crystal & symmetry & theory & result \\
\hline
Y3CuSnS7 & P63 & r²SCAN & 298 K rms displacement ⟨u_c²⟩^(1/2) of yttrium atoms 0.106 Å; rms displacement of Y perpendicular to c at 298 K 0.097 Å; 298 K rms displacement ⟨u_c²⟩^(1/2) of copper atoms 0.171 Å; rms displacement of Cu perpendicular to c at 298 K 0.096 Å; 298 K rms displacement ⟨u_c²⟩^(1/2) of tin atoms 0.079 Å; rms displacement of Sn perpendicular to c at 298 K 0.099 Å \\
Nd3TaO7 & C2221 & r²SCAN & root-mean-square displacement of neodymium atoms along a at 298 K 0.078 Å; root-mean-square displacement of neodymium atoms along b at 298 K 0.069 Å; 298 K rms displacement ⟨u_c²⟩^(1/2) of neodymium atoms 0.065 Å; root-mean-square displacement of tantalum atoms along a at 298 K 0.067 Å; root-mean-square displacement of tantalum atoms along b at 298 K 0.056 Å; 298 K rms displacement ⟨u_c²⟩^(1/2) of tantalum atoms 0.058 Å \\